DFT results

r²SCAN shifted to the HSE06 gap gives AcAsOZn (No. 129) a zero-frequency electronic refractive index of 2.87, a high-frequency relative permittivity of 8.23, a refractive index at a wavelength of 589 nm of 3.18, an optical birefringence (λ → ∞) of 0.220, a birefringence value (Δn) at λ = 589 nm of 0.364 and a direct-transition absorption onset at α = 1 × 10⁴ cm⁻¹ of 2.69 eV.